Computed values

ordered AgAlSe₁.₅S₀.₅ (space group No. 5) / DFT (r2SCAN) / net magnetization 0.0 μ_B/atom
Ni1 Sc1 Zn1 (space group No. 63) / DFT (r2SCAN) / room-temperature resistivity 17 μΩ-cm
ordered CdAs₀.₅P₀.₅ (space group No. 14) / r2SCAN+rVV10 / formation energy with respect to competing phases 26 meV atom⁻¹
(021)-oriented Be2 Co1 Ni1 surface (space group No. 26) / DFT (r2SCAN) / γ_surf 2.5 J m⁻²
(100)-oriented cubic NiP₂ surface, spin polarisation off / DFT (r2SCAN) / γ_surf 1.1 J m⁻²
H3 Mg2 Ni2 (space group No. 65) / DFT-PBEsol / cell volume per atom 9 Å^3/atom
Au1 Cs8 O1 Rb1 (space group No. 63) / DFT (r2SCAN) / mass density 2.59 g/cc / cohesive energy per atom 1.49 eV per atom / D(E_F) 0.595 per eV per atom
Ca3Ta2N4 (space group P-3m1) / DFT-PBEsol / formation energy -1.2 eV per atom